Simulation summary

According to TM, La4In3GaO12 [P-1, #2] (remark: doubtful: it includes the strain energy of another functional's geometry) has an energy relative to the composition-weighted average of LaInO3 and LaGaO3 in their Pnma forms of 16.66 meV per atom.